Within PET-OMat-S (machine-learned potential), Ba4Pd4LiAg3Zn4 [R3m] is found to have a Θ_D (elastic) of 181.4 K.